| formula | system | functional | remark | result |
|---|---|---|---|---|
| bare ruthenium(0001) | bis(ethylcyclopentadienyl)ruthenium adsorbed on a full inhibitor layer of p-toluidine (bound by toluidine → C7H8N* + ½ H2; 1.9 per nm²), 1.57 nm² cell | transition-state theory on rev-vdW-DF2//r2SCAN+rVV10 | not checked against measurements; with estimated vibrations | Arrhenius activation energy of molecular desorption (250 °C) 0.64 eV; log10 of the rate constant of molecular desorption in s⁻¹ (150 °C) 10.6; log10 of the rate constant of molecular desorption in s⁻¹ (250 °C) 12.1; log10 of the rate constant of molecular desorption in s⁻¹ (350 °C) 13.1 |
| OH-terminated monoclinic HfO2(-111) (2.3 terminal and 2.3 bridging OH nm⁻²) | reaction MoF6 → MoF5* + F*, 1.31 nm² cell, gas at 10 Pa | transition-state theory on r2SCAN+rVV10 | this method missed its lab check on sticking probabilities; a higher saddle may lie on the way; an unconfirmed saddle; from a constrained structure, not a true saddle; includes a rearrangement of the surface; other bonds change too; the adsorbed and transition states count from slightly different forms of the surface; the adsorbed molecule has a nearly broken bond | log10 of the prefactor of the reaction from the adsorbed state in s⁻¹ (250 °C) 13.3; log10 of the rate constant of the reaction from the adsorbed state in s⁻¹ (250 °C) 4.3 |
| bare tungsten(110) | Si2Cl6 adsorbed on a full inhibitor layer of butanethiol (bound by BuSH → C4H9S* + ½ H2; 6.1 per nm²), 1.48 nm² cell, gas at 10 Pa | transition-state theory on optB88-vdW//r2SCAN+rVV10 | not checked against measurements; with estimated vibrations | log10 of the equilibrium fractional coverage by the intact molecule, ignoring reactions (400 °C) -10.2 |
| bare copper(111) | reaction Ru(tmm)(CO)3 → Ru(tmm)(CO)2* + CO* (Ru(tmm)(CO)3 = tricarbonyl(trimethylenemethane)ruthenium) at a full inhibitor layer of HCOOH (bound by HCOOH → CHO2* + ½ H2; 6.7 per nm²), less one molecule per cell,, 1.48 nm² cell, gas at 10 Pa | transition-state theory on optB88-vdW//r2SCAN+rVV10 | not checked against measurements; from a constrained structure, not a true saddle; the inhibitors move aside, over an unknown barrier; the top may be a constrained point on the way into the layer; with estimated vibrations | log10 of the rate constant of the reaction from the adsorbed state in s⁻¹ (250 °C) -0.9 |
| clean TiN(100) | H2 adsorbed on a full inhibitor layer of butyltrihydroxysilane (bound by Si(nBu)(OH)3 → SiC4H11O3* + ½ H2; 5.6 per nm²), 1.78 nm² cell | rev-vdW-DF2//r2SCAN+rVV10 | r2SCAN+rVV10 missed its lab check on layers' densities and losses | molecular adsorption energy (negative if bound) -0.05 eV |
| NH2/NH3-terminated AlN(0001) (75%/25% of top-layer Al sites) after N-H* + MoOF4 → N-MoOF3* + HF | H2 adsorbed, 1.00 nm² cell | transition-state theory on rev-vdW-DF2//r2SCAN+rVV10 | not checked against measurements; the polar slab has an unscreened field; the precursor's own reaction is doubtful; the reference surface relaxed to a lower form | log10 of the rate constant of molecular desorption in s⁻¹ (450 °C) 13.1 |
| Si(100)-(2×1), with one NH2 and one H on each dimer, and every NH2 on the same side of the row | reaction [C4H9S]* + Ru(EtCp)2 → EtCp* + [C4H9S]Ru(EtCp) (Ru(EtCp)2 = bis(ethylcyclopentadienyl)ruthenium) at a full inhibitor layer of butanethiol (bound by BuSH + NH2* → C4H9S* + NH3; 3.4 per nm²), less one molecule per cell,, 1.18 nm² cell | rev-vdW-DF2//r2SCAN+rVV10 | not checked against measurements | reaction energy (from the separated reactants to the separated products) 2.28 eV |
| α-cristobalite SiO2(101) surface with 4.9 Si-H groups per nm² | reaction Mo(CO)6 → Mo(CO)5* + CO, 1.63 nm² cell | r2SCAN+rVV10 | this method missed its lab check on barriers; a lower path may exist; the saddle may be that of another motion | activation barrier (from the adsorbed state) 1.58 eV; transition-state energy (relative to the separated reactants) 1.17 eV |
| bare Cu(111) versus hydroxylated monoclinic HfO2(-111), with 2.3 terminal OH and 2.3 bridging OH per nm² | initial uptake of tetrakis(ethylmethylamido)hafnium with no inhibitor, precursor at 10 Pa | transition-state theory on rev-vdW-DF2//r2SCAN+rVV10 (no better than guessing on published processes) | this method missed its lab check on sticking probabilities; first steps on ideal surfaces, not a film's selectivity; this approach missed its lab check on selectivity; uptake on Cu(111) may be too high | log10 of the uptake rate on Cu(111) over that on crystalline HfO2 (150 °C) 0.0; log10 of the uptake rate on Cu(111) over that on crystalline HfO2 (250 °C) -0.4; log10 of the uptake rate on Cu(111) over that on crystalline HfO2 (350 °C) -0.2 |